Simulation summary

formula & theory & remark & ETS − EIS, with the adsorbed reactant as initial state [eV] \\
\hline
the reaction CH3NH* → CH2NH* + H* on Ru(0001) & optB88-vdW//rev-vdW-DF2 & the same calculation in rev-vdW-DF2 missed its lab check & 0.60 \\